First-principles data

Within DFT (r2SCAN), Mg at the Σ19 (331)[1-10] symmetric tilt grain boundary in fcc Al (substituting for Al, 2.88 solute atoms per nm²) is found to have a minimum Mg–Al separation of 2.82 Å and a dilation normal to the GB plane relative to the clean GB of 0.14 Å.